Computed values

Calculations on the reaction Hf(NO3)4 → HfN4O12* (with its ring open) at a full inhibitor layer of aniline (bound by aniline → C6H6N* + ½ H2; 2.7 per nm²), less one molecule per cell, on pristine W(110) (1.48 nm² cell, gas at 10 Pa) with transition-state theory on r2SCAN+rVV10 (remark: not checked against measurements; an upper limit; with estimated vibrations) yield a base-10 logarithm of the reactive sticking coefficient, 250 °C of 0.0.

Calculations on the reaction RuO4 → RuO3* + O* at a full inhibitor layer of 3-hexyne (bound by hexyne → C6H9* + ½ H2; 2.8 per nm²), less one molecule per cell, on clean (100) surface of TiN (1.78 nm² cell, gas at 10 Pa) with transition-state theory on optB88-vdW//r2SCAN+rVV10 (remark: not checked against measurements; from a constrained structure, not a true saddle; its electronic state is in doubt; no saddle was found; with estimated vibrations) yield a base-10 logarithm of the reactive sticking coefficient, 250 °C of 0.0.